DFT results

DFT-PBE predicts that orthorhombic lead fluoride has a net magnetization of 0.0 μB per atom.
DFT-HSE06 predicts that AgInS2 (R-3m) has a net magnetization of 0.0 μB per atom.
r²SCAN+rVV10 gives BiBr (bismuth monobromide) (C2/m, no. 12) a ρ_calc of 6.90 g/cm3, an E_hull (compound itself excluded from the hull) of 17 meV atom⁻¹ and an atomisation energy per atom of 2.54 eV per atom.
DFT-PBEsol gives α-lithium metaborate an average linear CTE at 300 K from full quasi-harmonic PBEsol calculations of 17.3 ppm/°C and a degree of compensation of positive thermal expansion by NTE modes at T = 300 K, calculated with PBEsol of 5 %.